DFT results

- monoclinic Bi3SbS3 (space group P21/m, monoclinic), (100) biaxial strain, ε = -1%: r²SCAN largest Sb–ligand distance in the first coordination shell 3.365 Å, strain perpendicular to the (100) plane 0.802 %
- In4NSb3 (space group I222), at 4 GPa: GGA-PBEsol largest Sb–ligand distance in the first coordination shell 3.214 Å, relative change in volume ΔV/V0 -6.018 %
- orthorhombic Fe2BiSbO8 (space group Immm, orthorhombic): HSE largest Sb–ligand distance in the first coordination shell 1.997 Å
- orthorhombic InSb (indium antimonide) (space group Cmcm, orthorhombic), (010) biaxial strain, ε = -0.5%: r²SCAN largest Sb–ligand distance in the first coordination shell 4.018 Å, strain perpendicular to the (010) plane 0.282 %
- orthorhombic RhSbS (space group Pmn21, orthorhombic), ε_[100] = -1.5%, uniaxial: r²SCAN largest Sb–ligand distance in the first coordination shell 2.560 Å, avg. transverse strain εT 0.457 %
- In6NSb2PAs2 (space group Cm), -1.2% biaxial strain in the (001) plane: r²SCAN largest Sb–ligand distance in the first coordination shell 2.888 Å, strain perpendicular to the (001) plane 1.217 %
- monoclinic Ga2Al6N4Sb3As (space group Cm, monoclinic), ε_[010] = +1.5%, uniaxial: r²SCAN largest Sb–ligand distance in the first coordination shell 2.999 Å, avg. transverse strain εT -0.312 %
- monoclinic SbAlCl6 (space group C2/m, monoclinic), (010) biaxial strain, ε = +1%: HSE06+D3 largest Sb–ligand distance in the first coordination shell 2.317 Å, strain perpendicular to the (010) plane -0.474 %
- monoclinic Al5NAs2Sb2 (space group Cm, monoclinic), at 2 gigapascals: r²SCAN largest Sb–ligand distance in the first coordination shell 2.637 Å, relative change in volume ΔV/V0 -3.212 %
- orthorhombic Sc5Sb4S (space group Immm, orthorhombic): r²SCAN largest Sb–ligand distance in the first coordination shell 2.945 Å
- orthorhombic InGaPSb (space group P2221, orthorhombic): r²SCAN largest Sb–ligand distance in the first coordination shell 2.755 Å
- Al5P2AsSb2 (space group Imm2), at 6 GPa: HSE largest Sb–ligand distance in the first coordination shell 2.556 Å, relative change in volume ΔV/V0 -6.942 %
- K4Cu2AsSb (space group Amm2), -2% uniaxial strain along [100]: HSE largest Sb–ligand distance in the first coordination shell 2.528 Å
- monoclinic Bi2Sb4SeTe8 (space group Cm, monoclinic), (001) biaxial strain, ε = +3.6%: HSE06+D3 largest Sb–ligand distance in the first coordination shell 3.281 Å, strain perpendicular to the (001) plane -4.130 %
- monoclinic Ga6AlInAs7Sb (space group Cm, monoclinic), ε_[001] = -1%, uniaxial: r²SCAN largest Sb–ligand distance in the first coordination shell 2.737 Å, avg. transverse strain εT 0.230 %
- monoclinic Ga2Al3AsSb4 (space group Cm, monoclinic), ε_[010] = -1%, uniaxial: HSE largest Sb–ligand distance in the first coordination shell 2.676 Å, avg. transverse strain εT 0.235 %